r²SCAN gives Al2Ga2C3 [F-43m] a net magnetization of 0.00 μ_B/atom.